Compound & Space group & Case & Method & Remark & Result \\
\hline
HfZrO4 & P-1 & Sb on Zr's site, an ordered alloy & G0W0 from r²SCAN + r²SCAN relaxation energies & the host's gap may be too narrow; not converged with the cell's size; not checked against measurements & transition level above valence band (+1/-1) 3.18 eV \\
SiO$_{2}$ (amorphous, low density) & - & one N2 molecule, diffusion bottleneck in a single cell, its center 2.66 Å from the closest atom of the guest-free glass, closest contact d(N–O) = 2.74 Å & r²SCAN+rVV10 & not checked against measurements; the glass is a bond-switching model; what the saddle joins is unconfirmed; the barrier is only a lower bound for its path; one of the path's saddles is unconfirmed, so the barrier may be too low & barrier to permeation (highest point of the easiest path through the glass, relative to the free gas) -0.08 eV; barrier to diffusion (highest point of the easiest path through the glass, relative to the lowest site) 0.19 eV; zero-point correction to the barrier to permeation 0.03 eV \\
CH3CHCHCH2 adsorbed on Mo(110) & - & - & optB88-vdW//rev-vdW-DF2 & the same calculation in rev-vdW-DF2 missed its lab check & formation energy (against CH4(g) and H2(g)) 1.83 eV \\
amorphous InGaZnO4 of low density (4.75 g/cm³) & - & O atom (bonded to 2 In and 1 Ga; 2.99 Å from the defect) at an O vacancy (charge +2; the missing O was bonded to 1 In, 1 Ga and 1 Zn; nearest metals In at 2.4 Å, Zn at 2.5 Å, Ga at 3.0 Å, Ga at 3.4 Å and Zn at 3.8 Å) & LAK on r²SCAN geometries & such values missed their lab check; a learned potential made the glass; includes a lasting rearrangement of the glass & quadrupole coupling C_Q of ¹⁷O 4.59 MHz \\